DFT results

With r2SCAN, we obtain for κ-Co₃AlC a maximum on-site magnetic moment of 0.99 μ_B, a saturation magnetisation μ_0M_s of 0.65 T, a modulus of the electron spin polarization P(E_F) of 5 % and an energy of the lowest non-ferromagnetic order relative to the ferromagnetic state of 19 meV per magnetic atom.
Experimentally, ThMn2Si2 (I4/mmm) has an ordered moment of 1.75 μB (tetragonal, for Mn). With r2SCAN, we obtain for ThMn₂Si₂ (space group I4/mmm) a maximum on-site magnetic moment of 3.36 μ_B, a saturation magnetisation μ_0M_s of 0.00 T, a modulus of the electron spin polarization P(E_F) of 0.00 % and an energy of the lowest non-ferromagnetic order relative to the ferromagnetic state of -107 meV per magnetic atom.
With r2SCAN, we obtain for U2Ru3P (space group R-3m) a maximum on-site magnetic moment of 1.05 μ_B, a saturation magnetisation μ_0M_s of 0.25 T, a modulus of the electron spin polarization P(E_F) of 49 % and an energy of the lowest non-ferromagnetic order relative to the ferromagnetic state of 38 meV per magnetic atom.
Calculations on CuCrO₄ (space group P-1) with r2SCAN+U yield a maximum on-site magnetic moment of 0.71 μ_B, a saturation magnetisation μ_0M_s of 0.00 T and an energy of the lowest non-ferromagnetic order relative to the ferromagnetic state of -2 meV per magnetic atom.
With r2SCAN+rVV10, we obtain for Y2Ge (space group P-62m) a maximum on-site magnetic moment of 0.48 μ_B, a saturation magnetisation μ_0M_s of 0.30 T, a modulus of the electron spin polarization P(E_F) of 74 % and an energy of the lowest non-ferromagnetic order relative to the ferromagnetic state of 35 meV per magnetic atom.
As measured, V2O3 (monoclinic, C2/c) has an ordered moment of 1.25 μB (for V, antiferromagnetic phase). With r2SCAN+U, we obtain for V₂O₃ (space group Ibca) (remark: the magnetic order is undecided) a maximum on-site magnetic moment of 1.54 μ_B, a saturation magnetisation μ_0M_s of 0.00 T and an energy of the lowest non-ferromagnetic order relative to the ferromagnetic state of -3 meV per magnetic atom.
With r2SCAN+U, we obtain for Na4Ni(PO4)2 (space group P21/c) (remark: the magnetic order is undecided) a maximum on-site magnetic moment of 1.69 μ_B, a saturation magnetisation μ_0M_s of 0.00 T and an energy of the lowest non-ferromagnetic order relative to the ferromagnetic state of 0.0 meV per magnetic atom.
Calculations on Y2Ga3 (space group Cmcm) with r2SCAN (remark: the magnetic order is undecided) yield a maximum on-site magnetic moment of 0.10 μ_B, a saturation magnetisation μ_0M_s of 0.03 T and a modulus of the electron spin polarization P(E_F) of 11 %.
Calculations on V₅Ge₃C (space group P6₃/mcm) with r2SCAN yield a maximum on-site magnetic moment of 0.87 μ_B, a saturation magnetisation μ_0M_s of 0.00 T, a modulus of the electron spin polarization P(E_F) of 0.00 % and an energy of the lowest non-ferromagnetic order relative to the ferromagnetic state of -9 meV per magnetic atom.
Calculations on Gd₆NiTe₂ (space group P-62m) with r2SCAN yield a maximum on-site magnetic moment of 7.48 μ_B, a saturation magnetisation μ_0M_s of 2.25 T, a modulus of the electron spin polarization P(E_F) of 12 % and an energy of the lowest non-ferromagnetic order relative to the ferromagnetic state of 31 meV per magnetic atom.
Calculations on Ca2Ir3O8 (space group R-3m) with r2SCAN (remark: the magnetic order is undecided) yield a maximum on-site magnetic moment of 0.14 μ_B, a saturation magnetisation μ_0M_s of 0.07 T and a modulus of the electron spin polarization P(E_F) of 71 %.
With r2SCAN, we obtain for Nb₂Co₃Ge (space group P6₃/mmc) a maximum on-site magnetic moment of 1.88 μ_B, a saturation magnetisation μ_0M_s of 0.91 T, a modulus of the electron spin polarization P(E_F) of 17 % and an energy of the lowest non-ferromagnetic order relative to the ferromagnetic state of 44 meV per magnetic atom.